{"formula": "HoSH", "sg": "P6̄m2", "xc": "GGA-PBEsol", "ρ [g cm⁻³]": 7.696, "average nearest-neighbour interatomic distance [Å]": 2.348, "lattice parameter along the a axis [Å]": 3.677, "unit cell dimension c [Å]": 3.648, "mean distance d_avg of the 12 nearest atoms from the S site [Å]": 2.799}